formula & symmetry & case & theory & remark & result \\
\hline
C & Fd-3m & interstitial W, with the pure elements as reservoirs & r2SCAN with HSE06 band edges & a lower state may be missing; not converged with the cell's size; not checked against measurements & formation energy for EF in the middle of the band gap 20.61 eV; lowest-formation-energy charge state at midgap 0.00 e \\
ZrO2 & P42/nmc & interstitial Fe, with the pure elements as reservoirs & HSE06 & a lower state may be missing; a hybrid suits this metal reservoir poorly; not checked against measurements & formation energy for EF in the middle of the band gap 1.33 eV; lowest-formation-energy charge state at midgap 2 e; formation energy at the VBM for charge state +5 -10.49 eV; formation energy at the VBM for charge state +3 -6.82 eV; formation energy at the VBM for charge state +2 -4.40 eV; formation energy at the VBM for charge state +1 -1.00 eV \\
periclase (MgO) & - & Au in an interstitial position (Au_i), chemical potentials referenced to the elemental phases & rev-vdW-DF2 with HSE06 band edges & a lower state may be missing; not checked against measurements & formation energy for EF in the middle of the band gap 10.72 eV; lowest-formation-energy charge state at midgap 1 e \\
4H-SiC & - & Mg in an interstitial position (Mg_i), chemical potentials referenced to the elemental phases & HSE06 & a lower state may be missing; not checked against measurements & formation energy for EF in the middle of the band gap 5.28 eV; lowest-formation-energy charge state at midgap 2 e; formation energy at the VBM for charge state +2 2.15 eV \\
2H-MoS2 & - & Na in an interstitial position (Na_i), chemical potentials referenced to the elemental phases & rev-vdW-DF2 with HSE06 band edges & a lower state may be missing; not checked against measurements & formation energy for EF in the middle of the band gap -0.23 eV; lowest-formation-energy charge state at midgap 1 e \\
rhombohedral BaTiO3 & R3m & interstitial Cu, with the pure elements as reservoirs & HSE06 & a lower state may be missing; not checked against measurements & formation energy for EF in the middle of the band gap 2.76 eV; lowest-formation-energy charge state at midgap 2 e; formation energy at the VBM for charge state +3 -2.77 eV; formation energy at the VBM for charge state +2 -1.53 eV; formation energy at the VBM for charge state +1 1.15 eV \\
BN & F-43m & substitutional Sb impurity at the B site (SbB), chemical potentials referenced to the elemental phases & r2SCAN with HSE06 band edges & not converged with the cell's size; an unsure finite-size correction; not checked against measurements & formation energy for EF in the middle of the band gap 13.82 eV; lowest-formation-energy charge state at midgap 2 e \\
2H-WSe2 & P6_3/mmc & substitutional Bi impurity at the W site (BiW), chemical potentials referenced to the elemental phases & r2SCAN+rVV10 with HSE06 band edges & a lower state may be missing; not checked against measurements & formation energy for EF in the middle of the band gap 4.78 eV; lowest-formation-energy charge state at midgap -1 e \\
zinc-blende GaP & F-43m & Sb on Ga's site, with the pure elements as reservoirs & HSE06 & not checked against measurements & formation energy for EF in the middle of the band gap 3.19 eV; lowest-formation-energy charge state at midgap 1 e; formation energy at the VBM for charge state +2 1.02 eV; formation energy at the VBM for charge state +1 2.06 eV; formation energy at the VBM for charge state 0 3.42 eV; formation energy at the VBM for charge state -1 5.61 eV \\
Si2ON2 & Cmc21 & Au on Si's site, with the pure elements as reservoirs & rev-vdW-DF2 with HSE06 band edges & not converged with the cell's size; not checked against measurements & formation energy for EF in the middle of the band gap 8.91 eV; lowest-formation-energy charge state at midgap -1 e \\
cubic BAs & F-43m & Zn on B's site, with the pure elements as reservoirs & HSE06 & not checked against measurements & formation energy for EF in the middle of the band gap 1.51 eV; lowest-formation-energy charge state at midgap -1 e; formation energy at the VBM for charge state 0 2.04 eV; formation energy at the VBM for charge state -1 2.42 eV \\
β-Si3N4 & - & P in an interstitial position (P_i), chemical potentials referenced to the elemental phases & HSE06 & a lower state may be missing; not checked against measurements & formation energy for EF in the middle of the band gap 5.95 eV; lowest-formation-energy charge state at midgap 0.00 e; formation energy at the VBM for charge state +2 1.97 eV; formation energy at the VBM for charge state +1 3.57 eV; formation energy at the VBM for charge state 0 5.95 eV; formation energy at the VBM for charge state -1 9.01 eV \\
monoclinic HfO2 & - & Si in an interstitial position (Si_i), chemical potentials referenced to the elemental phases & r2SCAN with HSE06 band edges & a lower state may be missing; an unsure finite-size correction; not checked against measurements & formation energy for EF in the middle of the band gap 1.40 eV; lowest-formation-energy charge state at midgap 4 e \\
alpha-SnO & P4/nmm & Sb on Sn's site, with the pure elements as reservoirs & r2SCAN+rVV10 with HSE06 band edges & an unsure finite-size correction; not checked against measurements & formation energy for EF in the middle of the band gap 0.92 eV; lowest-formation-energy charge state at midgap 1 e \\
rhombohedral LaAlO3 & - & substitutional Cl impurity at the O site (ClO), chemical potentials referenced to the elemental phases & HSE06 & not checked against measurements & formation energy for EF in the middle of the band gap 4.24 eV; lowest-formation-energy charge state at midgap 1 e; formation energy at the VBM for charge state +1 1.53 eV \\
rutile TiO2 & P42/mnm & interstitial Co, with the pure elements as reservoirs & rev-vdW-DF2 with HSE06 band edges & a lower state may be missing; not checked against measurements & formation energy for EF in the middle of the band gap -0.73 eV; lowest-formation-energy charge state at midgap 3 e \\